Simulation summary

orthorhombic NiHfSi₂ (100) [No. 31], 5.7 Å thick by PBEsol -> surface energy γ 1.66 J m-2
hexagonal Tl₃Br₂I (11-20) [No. 187], 4.5 Å thick by PBEsol -> surface energy γ 0.12 J m-2
lautite (CuAsS), (001) surface, 10.7 Å thick by PET-MAD-S 1.6 (machine-learned potential) -> surface energy γ 1.10 J m-2
InGaAlAs3 [Imm2], (100) surface, 6.2 Å film by PET-OMAD-S (machine-learned potential) -> surface energy γ 0.66 J m-2
fluorite-type barium chloride (110), 12.9 Å thick by PET-OMAD-S (machine-learned potential) -> surface energy γ 0.27 J m-2
chalcopyrite copper gallium telluride (110) [No. 122], 8.5 Å thick by PBEsol+D3(BJ) (remark: doubtful: it includes the strain energy of another functional's geometry) -> surface energy γ 0.67 J m-2
orthorhombic Ni₂Fe₃ (010) [No. 69], 5.6 Å thick by EAM (force field) -> surface energy γ 1.62 J m-2
cubic AlMg (001) [No. 227], 6.4 Å thick by PBEsol -> surface energy γ 0.91 J m-2
trigonal TiHfN₂ (10-10) [No. 164], 10.7 Å thick by PBE -> surface energy γ 1.64 J m-2
orthorhombic AlMn₂Y₂Sb (010) [No. 38], 5.9 Å thick by PBEsol -> surface energy γ 1.41 J m-2
orthorhombic NbTiSi₄ (110) [No. 22], 4.1 Å thick by PET-OMat-S (machine-learned potential) -> surface energy γ 1.72 J m-2
NbW2Si6 [C2/m], (001) surface, 4.5 Å film by PBE -> surface energy γ 2.11 J m-2
monoclinic Cu₂SrN₂ (110) [No. 10], 7.5 Å thick by PBEsol -> surface energy γ 0.35 J m-2
2H-zinc selenide (10-10), 3.5 Å thick by PBE -> surface energy γ 0.22 J m-2; vs measured: ZnSe (F-43m): surface energy 0.6 J/m² ((110) face, fracture energy, fracture experiments)
trigonal zinc silicon nitride (ZnSiN₂) [No. 156], (11-20) surface, 6.1 Å thick by PBEsol -> surface energy γ 1.22 J m-2
scheelite-type lutetium orthovanadate (001) [No. 88], 5.5 Å thick by r²SCAN -> surface energy γ 0.83 J m-2